First-principles data

| crystal | symmetry | functional | result | experiment |
|---|---|---|---|---|
| ScCuO2 | C2/m | CAM-B3LYP | threshold energy for strong absorption (10 per micrometer) 6.849 eV; R at 589 nm 9.937 %; refractive index at 589 nm 1.921; optical extinction coefficient at a wavelength of 589 nm 0.000; refractive index at 193 nm 2.429; optical extinction coefficient at a wavelength of 193 nm 0.000 | - |
| Na2HgTe2 | I4/mmm, no. 139 | GW (G0W0@PBEsol) | threshold energy for strong absorption (10 per micrometer) 3.776 eV; R at 589 nm 15.87 %; refractive index at 589 nm 2.324; optical extinction coefficient at a wavelength of 589 nm 0.000; refractive index at 193 nm 1.831; optical extinction coefficient at a wavelength of 193 nm 1.391 | - |
| SnSe2 | Fd-3m, no. 227 | rVV10 | threshold energy for strong absorption (10 per micrometer) 1.764 eV; R at 589 nm 38.97 %; refractive index at 589 nm 4.118; refractive index at 193 nm 0.918; optical extinction coefficient at a wavelength of 193 nm 2.159 | SnSe2 (P-3m1): refractive index = 2.88 (along c) |
| KPS2 | P-3m1, no. 164 | DFT-r2SCAN | threshold energy for strong absorption (10 per micrometer) 1.736 eV; R at 589 nm 42.57 %; refractive index at 589 nm 4.615; optical extinction coefficient at a wavelength of 589 nm 0.784; refractive index at 193 nm 0.590; optical extinction coefficient at a wavelength of 193 nm 1.823 | - |